DFT results

[hybrid DFT (HSE06)] monoclinic zirconia, (Cl_O + Al_Zr) complex, charge -1, spin 1/2, on the O site with 3 Zr at a mean 2.09 Å, about C1 symmetry, nucleus: Zr with 7 O at 2.05 to 2.30 Å, 3.29 Å from the atom with the most spin (remark: not checked against measurements): ⁹¹Zr quadrupole coupling constant C_Q = -22.1 MHz, η = 0.29